First-principles data

1. pristine TiN (100) facet, surface Ti atom (bonded to 5 N, and to Cl of the adsorbate; 0.1 Å below the adsorbate-free surface's top heavy atom; one of 4 alike) beside the adsorbed product of the step Si2Cl6 → SiCl3* + SiCl3* (SiCl3 = trichlorosilyl), surface coverage 0.86 nm⁻²: PBEsol ΔSCF on r2SCAN+rVV10 geometries (remark: its lab check passed, but had no case like this; the product may have lower forms) Ti 2p3/2 BE shift from the substrate signal 0.17 eV
2. TiO2(001) (anatase, hydroxylated, terminal OH at 4.7 nm⁻²), Ti atom (in F3Ti; bonded to 3 F, and to 2 O of the surface) of the adsorbed product of the step O-H* + TiF4 → O-TiF3* + HF, surface coverage 0.78 nm⁻²: HSE06 ΔSCF on r2SCAN+rVV10 geometries (remark: not checked against measurements; the real surface's full reconstruction is left out; the product may have lower forms; less sure, as electrons probably drifted into a level that the hole pulls down; less sure for a transition metal in a compound) ΔE_B(Ti 2p3/2) relative to Ti bound to 4 F in TiF4(g) -3.19 eV
3. clean (001)-oriented C54 TiSi2 surface, surface Ti atom (bonded to 8 Si, and to Cl of the adsorbate; 0.1 Å above the adsorbate-free surface's top heavy atom; one of 2 alike) beside reacted MoCl5 (split into Cl3Mo (on Si and Ti) and 2 × Cl (on Ti)), surface coverage 0.64 nm⁻²: r2SCAN ΔSCF on r2SCAN+rVV10 geometries (remark: its lab check passed, but had no case like this; the thin slab distorts; the surface is metastable, as it has a lower form; may be in another magnetic state; other products may be lower) Ti 2p3/2 BE shift from the substrate signal 0.72 eV, initial-state component of the Ti 2p3/2 binding energy shift with respect to the substrate line 1.14 eV, Ti 2p3/2 final-state shift vs. the substrate line -0.42 eV
4. adsorbate-free Cu(111), Ti atom (in C4H12N2Ti; bonded to 2 N, and to 4 Cu of the surface) of the adsorbed product of the step Ti(NMe2)3* → Ti(NMe2)2* + NMe2* (earlier: Ti(NMe2)4 dissociates at its bond to NMe2), surface coverage 1.14 nm⁻²: PBEsol ΔSCF on r2SCAN+rVV10 geometries (remark: not checked against measurements; the product may have lower forms; less sure for a transition metal in a compound) core-level Ti 2p3/2 binding-energy shift (relative to Ti bonded to 4 N in gaseous Ti(NMe2)4, after adding the adsorbate-free surface's work function) -0.66 eV
5. β-Si3N4(0001) termination carrying 6.0 NH2 + 6.0 NH per nm², Ti atom (in Cl3H5HfN3Ti; bonded to 2 N and 3 Cl, and to N of the surface) of the adsorbed product of the step Hf-N-H* + TiCl4 → Hf-N-TiCl3* + HCl (earlier: HfCl4 binds at N-H and loses Cl as HCl, then NH3 replaces the grafted group's Cl with NH2, releasing HCl (three times)), surface coverage 0.67 nm⁻²: r2SCAN ΔSCF on r2SCAN+rVV10 geometries (remark: not checked against measurements; the product may have lower forms; less sure, as electrons probably drifted into a level that the hole pulls down; less sure for a transition metal in a compound) ΔE_B(Ti 2p3/2) relative to Ti bound to 4 Cl in TiCl4(g) -4.34 eV, final-state relaxation contribution to the Ti 2p3/2 chemical shift from titanium bonded to 4 chlorine atoms in the free TiCl4 molecule -1.35 eV
6. clean m-ZrO2(-111), Ti atom (in Cl3Ti; bonded to 3 Cl, and to 2 O of the surface) of the adsorbed product of the step TiCl3* → TiCl2* + Cl* (earlier: TiCl4 dissociates at its bond to Cl), surface coverage 0.75 nm⁻²: r2SCAN ΔSCF on r2SCAN+rVV10 geometries (remark: not checked against measurements; the product may have lower forms; less sure, as electrons probably drifted into a level that the hole pulls down; less sure for a transition metal in a compound) ΔE_B(Ti 2p3/2) relative to Ti bound to 4 Cl in TiCl4(g) -2.11 eV, final-state relaxation contribution to the Ti 2p3/2 chemical shift from titanium bonded to 4 chlorine atoms in the free TiCl4 molecule -1.30 eV
7. amorphous Al2O3 with 7.2 OH per nm², Ti atom (in Cl3Ti; bonded to 3 Cl, and to O of the surface) of the adsorbed product of the step O-H* + TiCl4 → O-TiCl3* + HCl, coverage 0.90 per nm²: r2SCAN ΔSCF on r2SCAN+rVV10 geometries (remark: not checked against measurements; one small patch, and a learned potential made the glass; the surface is metastable, as it has a lower form; the product may have lower forms; less sure, as electrons probably drifted into a level that the hole pulls down; less sure for a transition metal in a compound) ΔE_B(Ti 2p3/2) relative to Ti bound to 4 Cl in TiCl4(g) -2.04 eV, final-state relaxation contribution to the Ti 2p3/2 chemical shift from titanium bonded to 4 chlorine atoms in the free TiCl4 molecule -0.72 eV
8. adsorbate-free Pd(111), Ti atom (in Cl3Ti; bonded to 3 Cl, and to 3 Pd of the surface) of the adsorbed product of the step TiCl4 → TiCl3* + Cl*, surface coverage 0.95 nm⁻²: RPBE ΔSCF on r2SCAN+rVV10 geometries (remark: not checked against measurements; the product may have lower forms; less sure for a transition metal in a compound) Ti 2p3/2 BE shift from Ti with 4 bonded Cl neighbors in TiCl4 vapor (WF of the adsorbate-free surface added) -4.34 eV
9. pristine (010) facet of Pnma NiSi (smallest lattice constant b), Ti atom (in I2Ti; bonded to 2 I, and to 3 Si and 3 Ni of the surface) of reacted TiI4 (split into I2Ti (on Ni and Si), I (on Si) and I (on Ni)), surface coverage 0.89 nm⁻²: PBEsol ΔSCF on r2SCAN+rVV10 geometries (remark: not checked against measurements; the thin slab distorts; the surface is metastable, as it has a lower form; other products may be lower; less sure for a transition metal in a compound) core-level Ti 2p3/2 binding-energy shift (relative to Ti bonded to 4 I in gaseous titanium tetraiodide, after adding the adsorbate-free surface's work function) -3.94 eV